Simulation summary

compound  case  method  remark  segregation energy at the most stable site, relative to the most stable site in bulk Ru (negative = bound) [eV]
Co at the symmetric tilt GB in hcp Ru with boundary plane (10-12) and tilt axis [1-210]  solute concentration per unit boundary area: 1.46 nm⁻²  r2SCAN meta-GGA  this method missed its lab check  -0.55